First-principles data

Formula & System & Method & Remark & Nearest Hf-Hf distance spanning the vacancy [Å] \\
\hline
V_O defect in the Ti$_3$AlC(001)–m-HfO$_2$(001)–Ti$_3$AlC(001) sandwich & 4.3 Å from the electrode's outer plane at interface 2, in the monoclinic HfO2, at a site bonded to 4 Hf, 7.5×10¹³ per cm² & HSE06 & one site in one model; includes a false magnetism of the electrode & 3.38 \\